First-principles data

[rev-vdW-DF2] atomic H adsorbed on Al/Ir-terminated IrAl(110) precovered with 2.9 PF3 per nm², 1.02 nm² cell: q_Bader(ads) = -0.13 e, adsorbate-induced work function change = 0.02 eV, ω_max of the adsorbate (harmonic) = 2027 cm-1
[rev-vdW-DF2] Ni(EtCp)2 adsorbed on Ni/Si-terminated NiSi(111) precovered with 1.3 (EtCp) per nm², slab area 1.54 × 10⁻¹⁴ cm² per cell: q_Bader(ads) = -1.05 e, adsorbate-induced work function change = 0.05 eV, ω_max of the adsorbate (harmonic) = 3148 cm-1
[rev-vdW-DF2] CCH₂CH₂CCCHCHC adsorbed on Ir(111) with an N precoverage of 3.9 nm⁻², slab area 1.03 × 10⁻¹⁴ cm² per cell: q_Bader(ads) = -0.61 e, adsorbate-induced work function change = -1.29 eV, ω_max of the adsorbate (harmonic) = 3095 cm-1
[rev-vdW-DF2] (CH3)3CNH2 adsorbed on Ru(0001) precovered with 0.6 cymene per nm², 1.59 nm² cell, cymene: p-cymene: q_Bader(ads) = 0.08 e, adsorbate-induced work function change = -0.55 eV, ω_max of the adsorbate (harmonic) = 3325 cm-1
[rev-vdW-DF2] RuF₅ adsorbed on Ru/Si-terminated CsCl-type RuSi(110) precovered with 14.4 Si per nm², slab area 0.97 × 10⁻¹⁴ cm² per cell (remark: an adsorbed state may be short-lived; it may split as it lands): q_Bader(ads) = -2.71 e, adsorbate-induced work function change = 1.71 eV, ω_max of the adsorbate (harmonic) = 571 cm-1
[r²SCAN+rVV10] W(CO)6 adsorbed on bare Al(111), coverage 0.91 per nm², intact (remark: at best metastable, as a reacted form is lower in r2SCAN+rVV10; some Bader basins are ill defined): total Bader charge summed over the adsorbate atoms, net of nuclear charge = -0.08 e
[r²SCAN+rVV10] PH₃-adsorbed graphite(0001), molecular adsorption, coverage 0.77 nm⁻²: total Bader charge summed over the adsorbate atoms, net of nuclear charge = 0.00 e, work function shift upon adsorption = -0.01 eV
[r²SCAN+rVV10] Hf(NEtMe)4 adsorbed on Si(100)-(2×1), with one F on each dimer atom, coverage 0.42 per nm², intact (remark: partly dissociated, with a bond stretched by over 18%; at best metastable, as a reacted form is lower in r2SCAN+rVV10): total Bader charge summed over the adsorbate atoms, net of nuclear charge = 0.16 e, ΔE_vac on adsorption = -0.91 eV
[rev-vdW-DF2] SiHCl₂ on the Co/Si-terminated (100) facet of CoSi after preadsorption of 1.9 Cp rings per nm², slab area 1.56 × 10⁻¹⁴ cm² per cell: q_Bader(ads) = -0.18 e, adsorbate-induced work function change = 0.21 eV, ω_max of the adsorbate (harmonic) = 1646 cm-1
[rev-vdW-DF2] SiHCl₃ adsorbed on Si-terminated RhSi(011) (MnP type, axes b < a < c) carrying 10.1 preadsorbed F per nm², slab area 1.58 × 10⁻¹⁴ cm² per cell (remark: the surface itself rearranges; the layer rearranges into a lower form than its reference; may include a further rebuilding of the surface): q_Bader(ads) = 0.09 e, adsorbate-induced work function change = -0.41 eV, ω_max of the adsorbate (harmonic) = 2248 cm-1
[rev-vdW-DF2] acac adsorbed on Rh(100), acac: acetylacetonate: q_Bader(ads) = -0.68 e, adsorption-induced work function change at a coverage of one adsorbate per 1.16 nm² = -0.54 eV, ω_max of the adsorbate (harmonic) = 3056 cm-1
[rev-vdW-DF2] AlH(CH3) adsorbed on Al/Co-terminated CoAl(110) precovered with 6.6 Cl per nm², 0.91 nm² cell (remark: a bond is so stretched that an adsorbate may be little more than its pieces; an adsorbed state may be short-lived): q_Bader(ads) = 1.10 e, adsorbate-induced work function change = -0.07 eV, ω_max of the adsorbate (harmonic) = 3011 cm-1
[rev-vdW-DF2] CH2 adsorbed on Si-terminated Mo3Si(110) precovered with 7.4 CH3 per nm², 1.35 nm² cell (remark: the layer rearranges into a lower form than its reference): q_Bader(ads) = -1.02 e, adsorbate-induced work function change = -0.10 eV, ω_max of the adsorbate (harmonic) = 2976 cm-1
[r²SCAN+rVV10] CH₄ on clean ZrN(100), molecular adsorption, coverage 0.73 nm⁻² (remark: the program warned about an electronic state): total Bader charge summed over the adsorbate atoms, net of nuclear charge = -0.04 e, work function shift upon adsorption = -0.11 eV
[r²SCAN+rVV10] NO/β-Si₃N₄(0001) (clean surface), molecular adsorption, coverage 0.67 nm⁻² (remark: the surface is metastable, as it has a lower form): total Bader charge summed over the adsorbate atoms, net of nuclear charge = -0.60 e, ΔE_vac on adsorption = 0.08 eV, adsorbate magnetic moment, Hirshfeld spin analysis, magnitude = 0.02 μB
[r²SCAN+rVV10] Hf(NEtMe)4 adsorbed on bare Pd(111), molecular adsorption, coverage 0.61 nm⁻²: total Bader charge summed over the adsorbate atoms, net of nuclear charge = 0.49 e, work function shift upon adsorption = -1.55 eV